Calculated properties

ScPdSi [P-6m2]
functional: DFT-PBEsol
phonon-induced electrical resistivity parallel to the basal plane at 300 K: 45.41 μΩ-cm
c-axis electron-phonon resistivity at 300 K: 52.57 μΩ-cm
total EPC strength λ: 0.807
electron mean free path (EMFP) at 300 K: 5.784 nm

ZrTiB4 [P6/mmm]
functional: DFT-PBEsol
phonon-induced electrical resistivity parallel to the basal plane at 300 K: 4.970 μΩ-cm
total EPC strength λ: 0.107
electron mean free path (EMFP) at 300 K: 44.49 nm